{"formula": "CSi5", "sg": "P-3m1, No. 164", "xc": "DFT (PBEsol)", "remark": "without LO-TO splitting", "maximum zone-center phonon frequency (no LO-TO splitting) [1/cm]": 719}
{"formula": "CaAl2ZrO6", "sg": "R32, No. 155", "xc": "DFT (PBE)", "remark": "without LO-TO splitting", "maximum zone-center phonon frequency (no LO-TO splitting) [1/cm]": 758}